With r2SCAN, we obtain for the complex formed by Ge substituting for Si and a Li interstitial in alpha-quartz SiO2 (charge +1, atom: Ge with 4 O at 1.72 to 1.77 Å, part of the defect) a Bader charge of Ge (ground state) of 2.58 e. Calculations on the complex formed by Ge substituting for Al and Zr substituting for Al in AlN (charge 0, atom: Ge with 3 N at 1.96 to 1.98 Å, part of the defect) with r2SCAN yield a Bader charge of Ge (ground state) of 1.03 e. Calculations on Ru on Si's site in zinc-blende SiGe (F-43m) (an ordered alloy, charge 0, atom: Ge with 1 Ru at 2.37 Å and 3 Si at 2.41 Å, 2.4 Å from the defect) with r2SCAN (remark: metastable, as the same atoms form a lower defect) yield a Bader charge of Ge (ground state) of -0.14 e and a change in the Bader charge of Ge (from the perfect crystal) of 0.21 e.